Simulation summary

r2SCAN with spin–orbit coupling + Boltzmann transport with a constant mean free path run on Sc₅Pd₄Si₆ [Immm, #71], relaxed using the r2SCAN functional, a the shortest axis and c the longest (remark: the same calculation in r2SCAN missed its lab check; so anisotropic that a polycrystal's value can lie far from the mean) finished: apparent charge-carrier density from the modulus of the mean Hall constant at 295 K = 1.59 ×10²² cm⁻³, Hall mobility per nm of mean free path at 295 K = 1.06 cm²/(V s)
LAK + Boltzmann transport with a constant mean free path run on RbAu3Ga2 [Pnma], r2SCAN structure, axes b < c < a (remark: the same calculation in r2SCAN missed its lab check; so anisotropic that a polycrystal's value can lie far from the mean) finished: apparent charge-carrier density from the modulus of the mean Hall constant at 295 K = 1.38 ×10²² cm⁻³, Hall mobility per nm of mean free path at 295 K = 1.44 cm²/(V s)
r2SCAN with spin–orbit coupling + Boltzmann transport with a constant mean free path run on ScPtP [Pnma, #62], r2SCAN cell and atomic positions, with c > a > b (remark: the same calculation in r2SCAN missed its lab check; its Fermi surface is small, so slight doping could change this greatly) finished: apparent charge-carrier density from the modulus of the mean Hall constant at 295 K = 0.261 ×10²² cm⁻³, Hall mobility per nm of mean free path at 295 K = 1.33 cm²/(V s)
r2SCAN + Boltzmann transport with a constant mean free path run on Sr₅Sn₃ [I4/mcm, #140], r²SCAN geometry (remark: this method missed its lab check; the structure isn't fully relaxed; its Fermi surface is small, so slight doping could change this greatly) finished: apparent charge-carrier density from the modulus of the mean Hall constant at 295 K = 0.0536 ×10²² cm⁻³, Hall mobility per nm of mean free path at 295 K = 3.25 cm²/(V s)